Cu2TiO4 (P2/m)
functional: r2SCAN
net spin moment: 0.00 μB/atom

antifluorite disodium selenide
functional: SCAN
net spin moment: 0.00 μB/atom

tetragonal O4 Pb3 Ti1 (#140)
functional: r2SCAN+U+rVV10
net spin moment: 0.00 μB/atom

ErFe3N4 (I-42m)
functional: r2SCAN
remark: 4f moments left out
net spin moment: 0.15 μB/atom

MgTi3O4 (P-31m)
functional: r2SCAN+U
net spin moment: 0.00 μB/atom

monoclinic Si1 Ta1 (#15)
functional: r2SCAN
net spin moment: 0.00 μB/atom

monoclinic In1 K1 S10 Sn4 (#12)
functional: r2SCAN+rVV10
net spin moment: 0.00 μB/atom

tetragonal Co1 Li1 Mg2 Mn2 O8 (#96)
functional: r2SCAN+U
net spin moment: 0.43 μB/atom